{"formula": "scheelite-type strontium molybdate", "case": "Ce on the Sr site, substituted fraction x = 1/4", "xc": "DFT-r2SCAN", "net spin moment of the cell [μB]": 2.001, "largest spin moment on one atom [μB]": 1.010}
{"formula": "YSc4Ir5", "sg": "P4/mmm", "case": "neutral Sc-on-Y antisite, 40-atom cell, from the pure elements", "xc": "PET-OMAD-S (machine-learned potential)", "formation energy [eV]": -0.41}
{"formula": "FeCu4Se2S2", "sg": "Fmm2", "xc": "DFT-HSE06", "net magnetic moment [μB/atom]": 0.44}
{"formula": "Zn3In2Ge3N8", "sg": "Pm, #6", "case": "neutral N vacancy defect (site 2 of 8), supercell size: 32 atoms", "xc": "vdW-DF2", "remark": "doubtful", "net spin moment of the cell [μB]": 0.033, "largest spin moment on one atom [μB]": 0.004}